r2SCAN+rVV10 run on clean Si(001)-2×1, band of the scissor of SbH2 bonded to Si (one mode per cell) at the reacting site after the step SbH3(g) → SbH2* + H* (at the two atoms of one dimer (bare Si and bare Si)), 2.4 nm² cell (remark: the product may have lower forms) finished: vibrational frequency in the harmonic approximation = 811 cm^-1, harmonic frequency of the deuterated isotopologue (D replacing H) = 576 cm^-1